| crystal | space group | theory | bulk modulus [GPa] |
|---|---|---|---|
| tetragonal CrN4Th2 | I4/mmm | r2SCAN meta-GGA | 228 |
| TaMoMn2 | Fm-3m | r2SCAN meta-GGA | 267 |